Computed values

## interstitial O near the interface of amorphous Al2O3 on amorphous SiO2, 2.0 Å into the amorphous Al2O3 from interface 1, bonded to 1 Al + 1 O at charge +1, bonded to 3 Al at charge -2
hybrid DFT (HSE06) results
remark: one site in one model; the glass itself may hold the carrier; includes a wider rearrangement of the stack; not converged with the cell's size; this method missed its lab check
transition level above valence band of amorphous Al2O3 (+1/0): 0.69 eV
transition level below conduction band of amorphous Al2O3 (+1/0): 4.75 eV
transition level above valence band of amorphous SiO2 (+1/0): 1.21 eV
transition level below conduction band of amorphous SiO2 (+1/0): 6.27 eV

## aqueous cleavage of the Si-Si bond of SiH(OH)-Si on an edge of a ten-atom cage cut from silicon and capped with H, as on a (100) face (a cluster model of silicon) by acid hydrolysis with H3O⁺, explicit solvation by 3 extra waters, 1 molar etchant, direct channel, not via an adduct
ωB97M-V/SMD//B3LYP-D4 results
remark: this method missed its lab check; probably too high, as the hydronium must stay beside the bond
gas-phase electronic part of the Gibbs energy barrier at 25 °C: 203.8 kJ/mol
continuum solvation part of the Gibbs energy barrier at 25 °C: -144.7 kJ/mol
zero-point part of the Gibbs energy barrier at 25 °C: 11.9 kJ/mol
thermal enthalpy part of the Gibbs energy barrier at 25 °C: -7.0 kJ/mol
entropic (-TΔS) part of the Gibbs energy barrier at 25 °C: 68.4 kJ/mol

## amorphous ternary oxide containing indium and zinc in a mole ratio of 1 to 3, O atom (bonded to 1 In and 3 Zn; 2.81 Å from the defect) at an O vacancy with one H 3.0 Å away (charge -1; as H on metal; the missing O was bonded to 1 In and 3 Zn; the metals nearest to the vacant site are Zn at 1.4 Å, Zn at 1.5 Å, In at 2.1 Å, Zn at 2.5 Å and Zn at 3.2 Å)
DFT (r2SCAN) results
remark: such values missed their lab check; a learned potential made the glass; it may ionize in a larger cell; metals trap two of the electrons, and in HSE06 such forms are almost never as stable as charge +1
quadrupole coupling C_Q of ¹⁷O: -3.49 MHz
field-gradient asymmetry η: 0.48

## the gas-phase abstraction Al(CH3CH(CH3)O)(CH3)2 + CF3 → Al(CH3CH(CH3)O)(CH2)(CH3) + CHF3
PW6B95-D3(BJ)//ωB97X-D3(BJ) results
reaction enthalpy at 298 K: -23.0 kJ/mol

## W$_2$C (#162), K$_{W}$
RPBE on r2SCAN geometries results
remark: not checked against measurements
solution energy (against bulk K and bulk W): 5.56 eV

## AlCl$_2$* → AlCl* + Cl* over the clean Al-terminated D023-ZrAl$_3$(110) surface
optB88-vdW//rev-vdW-DF2 results
remark: the same calculation in rev-vdW-DF2 missed its lab check
activation barrier from the adsorbed reactant: 0.26 eV

## rutile GeO$_2$ (#136), Mo$_{Ge}$, charge +1, spin 1/2, about D2h symmetry, nucleus: O with 3 Ge at 1.87 to 1.91 Å, 4.42 Å from the atom with the most spin, mean of 8 alike
hybrid DFT (HSE06) results
isotropic ¹⁷O hyperfine coupling a: -0.81 MHz
axial ¹⁷O hyperfine coupling b (A∥ = a + 2b): -0.38 MHz
quadrupole coupling eQVzz/h of ¹⁷O: 8.02 MHz
field-gradient asymmetry η: 0.07
net spin on the atom (in its Voronoi cell): 0.001 electrons
net p spin on the atom (in its PAW sphere): 0.001 electrons

## NH$_2$ on hydroxyl-covered rutile SnO$_2$ (110) with μ1-OH and bridging OH densities of 4.7 and 4.7 nm⁻², respectively, molecular adsorbate, areal density 0.78 nm⁻²
rev-vdW-DF2//r2SCAN+rVV10 results
remark: not checked against measurements; depends on the slab's thickness; at best metastable, as a reacted form is lower in r2SCAN+rVV10
adsorption energy (negative if bound): -0.47 eV

## O vacancy near the Al$_2$O$_3$/In-terminated InP(001) interface, 0.7 Å into the amorphous Al2O3 from interface 2, the lower cation-terminated (001) face of InP against Al2O3, at a site bonded to 2 Al + 1 In, Fermi level at the VBM of InP, against O2 molecules
DFT (r2SCAN) results
remark: one site in one model; not checked against measurements
formation energy (charge +1): 5.24 eV
formation energy (charge 0): 5.05 eV

## HfO$_2$/SiO$_2$/Si(001), O atom (bonded to 2 Si at 1.60 to 1.61 Å with an angle of 135°; 4.0 Å from the defect's centre; 2.3 Å into the amorphous SiO2 from the SiO2/HfO2 interface nearest the channel's lower face) at an O vacancy (charge 0; 2.5 Å into the amorphous SiO2 from the Si/SiO2 interface at the channel's lower face) in a stack
HSE06 ΔSCF results
remark: atoms' shifts narrowly missed their lab check; one small model of the interface; atoms move off their sites
core-level O 1s binding-energy shift (relative to the same atom without the defect): 0.05 eV

## the transition state of the gas-phase ligand exchange RhHCl2 + SiH4 → RhH2Cl + SiH3Cl, singlet path
ωB97X-D3(BJ) results
Rh-Cl distance (breaking bond): 2.31 Å
Rh-Cl Mayer bond order (breaking bond): 0.67
Si-H distance (breaking bond): 2.24 Å
Si-H Mayer bond order (breaking bond): 0.11
Rh-H distance (forming bond): 1.49 Å
Rh-H Mayer bond order (forming bond): 0.81

## tetragonal SrTiO$_3$, Pt$_{Ti}$, charge -1, spin 1/2, about C1 symmetry, nucleus: O with 1 Ti at 1.79 Å, 1 Pt at 2.17 Å and 3 Sr at 2.54 to 2.77 Å, 2.17 Å from the atom with the most spin
hybrid DFT (HSE06) results
remark: some of the distortion may be the host's own
net p spin on the atom (in its PAW sphere): 0.085 electrons

## 4H-SiC, (Al$_{Si}$ + Al$_{Si}$) complex, 4H polytype, charge -1, spin 1/2, on the hexagonal site of Si and the hexagonal site of Si, about Cs symmetry, nucleus: Al with 4 C at 1.96 to 2.01 Å, part of the defect, 2.0 Å from the atom with the most spin, mean of 2 alike
PBEsol on HSE06 geometries results
quadrupole coupling eQVzz/h of ²⁷Al: 6.41 MHz
net spin on the atom (in its Voronoi cell): 0.026 electrons

## monoclinic Ga$_2$O$_3$, (S$_{O}$ + Li$_{Ga}$) complex, lowest-energy configuration for each charge state
DFT (r2SCAN) results
remark: its two charges lie on unlike sites or axes; not checked against measurements
transition level above valence band (+2/0): 1.48 eV
pressure coefficient of the transition level's height above the valence band (+2/0): -14 meV/GPa
pressure coefficient of the transition level's depth below the conduction band (+2/0): 59 meV/GPa

## m-Hf$_{0.5}$Zr$_{0.5}$O$_2$ (110) slab in vacuum (P21/c, 8 cation layers), layered Hf/Zr ordering, 1 adsorbed NH$_3$ per face, 38 Å² surface cell
r2SCAN+rVV10 results
remark: not checked against measurements; sensitive to the arrangement of H
magnitude of the difference between its faces' vacuum levels: 0.17 eV
change in ionisation energy from the bare film (from the bulk band edge, mean of both faces): -1.27 eV

## pristine (010) facet of Pnma NiSi (smallest lattice constant b), Si atom (bonded to 2 H and 2 N, and to 2 Ni of the surface) of intact adsorbed SiH2(NHtBu)2, at a coverage of 0.44/nm²
RPBE ΔSCF on r2SCAN+rVV10 geometries results
remark: not checked against measurements; the thin slab distorts; the surface is metastable, as it has a lower form
core-level Si 2p3/2 binding-energy shift (relative to Si bonded to 2 H and 2 N in gaseous SiH2(NHtBu)2, after adding the adsorbate-free surface's work function): -0.45 eV

## α-cristobalite SiO$_2$(101) with a single-silanol surface concentration of 4.9 × 10¹⁴ cm⁻², reaction O-WF5* + MeNH2 → O-WF4(NHMe)* + HF (co-reactant's ligand exchange; following O-H* + WF6 → O-WF5* + HF; the grafted W is bonded to one O of the surface), in-plane supercell area of 1.63 nm²
transition-state theory on HSE06-D3(BJ)//r2SCAN+rVV10 with a ωB97M-V cluster correction results
remark: r2SCAN+rVV10 missed its lab check on barriers; a higher saddle may lie on the way; the products lie above the transition state
log10 of the rate constant of crossing the barrier in s⁻¹ (from the adsorbed state, 300 °C): 6.2
log10 of the rate constant of crossing the barrier in s⁻¹ (from the adsorbed state, 400 °C): 7.4

## wurtzite Al$_{0.75}$Sc$_{0.25}$N with substitutional Ca (2.08% of cations) and substitutional O (2.08% of anions), no applied stress, one quasirandom Al$_{35}$Sc$_{12}$CaN$_{47}$O supercell, lowest-energy route found for polarity inversion of 48 f.u., path unconstrained
DFT-PBEsol results
remark: not checked against measurements
switching barrier: 73.5 meV per formula unit

## Co(CO)$_4$_ads → Co(CO)$_3$_ads + CO_ads on the Al/Co-terminated (110) face of CoAl (areal density of preadsorbed Co = 17.6 nm⁻²), in-plane cell area 0.91 nm²
optB88-vdW//rev-vdW-DF2 results
remark: the same calculation in rev-vdW-DF2 missed its lab check on clean surfaces' barriers
energy of the transition state relative to the gas-phase reactant: -3.80 eV

## zinc-blende ZnS (#216), Au$_{Zn}$, net spin moment: 1 μB for charge 0, 0 μB for charge -1
hybrid DFT (HSE06) results
remark: from an extrapolated curve; such barriers missed their lab check, and real ones can be far lower
classical capture barrier from the configuration-coordinate curves (hole capture at charge -1): 0.58 eV

## Be interstitial in a-Ti$_{38}$B$_{25}$N$_{37}$, relaxation started from the biggest holes in the network, averaged over sites
DFT (r2SCAN) results
remark: not checked against measurements; a learned potential made the glass
solution energy (against bulk Be): -0.26 eV

## bare (110) face of GaAs, N atom (bonded to 2 C and Si, and to Ga of the surface) of intact adsorbed SiMe2(NMe2)2, at a coverage of 0.74/nm²
PBEsol ΔSCF on r2SCAN+rVV10 geometries results
remark: its lab check passed, but had no case like this
core-level N 1s binding energy (from the vacuum level of the adsorbate-free surface, calibrated to one measured line): 404.42 eV

## MgO (Fm-3m), F on O's site next to N on O's site, charge 0, atom: N with 6 Mg at 2.04 to 2.08 Å, part of the defect
PBEsol ΔSCF on r2SCAN geometries results
remark: such values missed their lab check
core-level N 1s binding-energy shift (relative to N on O's site at charge -1): 0.55 eV

## a-InGaZnO (In:Ga:Zn = 3:2:1), In atom (neighbours O at 2.16, 2.20, 2.23, 2.27 and 2.29 Å; H at 1.84 Å; nearest metal Ga at 3.13 Å; 1.84 Å from the defect) at interstitial H (charge -1; as H on metal; nearest metals In at 1.8 Å, In at 1.9 Å, Ga at 2.9 Å, Ga at 3.0 Å and Ga at 3.1 Å)
HSE06 on r2SCAN geometries results
remark: such values missed their lab check, which had only other elements; a learned potential made the glass; usually not the lowest form at this charge; includes a lasting rearrangement of the glass
quadrupole coupling C_Q of ¹¹⁵In: -207 MHz
field-gradient asymmetry η: 0.40